Computed values

When Ta3W (Cmmm, no. 65) is calculated with r2SCAN meta-GGA, the K0 is 225 GPa.
When TiTa3N4 (Pm-3m, no. 221) is calculated with r2SCAN meta-GGA, the K0 is 342 GPa.
When Y4Ag3Sn (I4/mmm) is calculated with r2SCAN meta-GGA, the K0 is 71 GPa.
We ran r2SCAN meta-GGA on HfRhPd2 (P4/mmm, no. 123) and found that its K0 is 209 GPa.